Computed values

r2SCAN+rVV10 run on C8H20N6NiS2 (P-1, No. 2) finished: energy of formation = -0.10 eV per atom
HSE06 hybrid DFT run on C2H6N2O (P212121, No. 19) finished: computed least direct gap = 6.08 eV, computed band gap with spin-orbit coupling = 6.07 eV
r2SCAN+rVV10 run on K2Ce2HfS6 (C2/m, No. 12) finished: energy of formation = -2.03 eV per atom
r2SCAN meta-GGA run on SrCuAu4Al2 (R-3m, No. 166) finished: states at Fermi level with spin-orbit coupling = 0.34 per eV per atom
r2SCAN+rVV10 run on Na3ScPu2Se6 (C2/m, No. 12) finished: electron mass (at 2° from a) = 11 m_e, electron mass (along b) = 16 m_e
r2SCAN meta-GGA run on HfZrCoIr (F-43m, No. 216) finished: site moments (Hf) = -0.04 μB, site moments (Co) = 1.70 μB, site moments (Ir) = 0.29 μB
r2SCAN meta-GGA run on K2S2O7 (C2/c) finished: field gradient Vzz (K) = 1.30 ×10²¹ V/m², field gradient's asymmetry (K) = 0.87, quadrupole coupling size (K) = 1.89 MHz, highest NQR line (K) = 1.06 MHz, field gradient Vzz (S) = 7.91 ×10²¹ V/m², field gradient's asymmetry (S) = 0.11
r2SCAN meta-GGA run on Ba8CuSi16 (Pm) finished: resistivity times mean free path along worst axis = 522 ×10⁻¹⁶ Ω m²
r2SCAN meta-GGA run on Ca2CuAl7 (P-4m2, No. 115) finished: reflectance (450 nm) = 66 %, reflectance (550 nm) = 61 %, reflectance (633 nm) = 59 %, reflectance (650 nm) = 58 %
r2SCAN meta-GGA run on CuAg8 (I4/mmm, No. 139) finished: resistivity times mean free path along worst axis = 9.51 ×10⁻¹⁶ Ω m²
r2SCAN meta-GGA run on Mg6In5Al (Immm, No. 71) finished: resistivity times mean free path along worst axis = 10.3 ×10⁻¹⁶ Ω m²
r2SCAN meta-GGA run on La3InSn3 (C2/m, No. 12) finished: bulk modulus = 57 GPa